Simulation summary

r2SCAN meta-GGA predicts that a Mo atom occupying a Zn lattice site in Zn<sub>4</sub>SeS<sub>3</sub> [P-43m] (ordered phase of the alloy) has a r<sub>min</sub>(Mo–S), charge state q = -1 of 2.50 Å and an off-center distance of the Mo dopant, charge state -1 of 0.45 Å.